When Cu3PdSbSe5 in P-1, No. 2 is calculated with r2SCAN+rVV10, the E_form is -0.23 eV atom⁻¹.
We ran r2SCAN on H3Tb in Pmma, No. 51 and found that its average volume per atom is 8.8 A^3/atom.
We ran r2SCAN+U on KCuFeO2F2 in P4/nmm and found that its largest atomic magnetic moment is 3.78 Bohr magnetons, its net magnetization is 0.00 T and its energy of the lowest non-ferromagnetic order relative to the ferromagnetic state is -113 meV per magnetic atom.
When Gd2MoO5 in P4_2/m, No. 84 is calculated with r2SCAN, the total magnetic moment per atom is 0.00 μ_B/atom.